{"compound": "ZrNb2Ge2", "space_group": "P4/mbm", "method": "r2SCAN meta-GGA", "N(EF) [per eV per atom]": 0.26}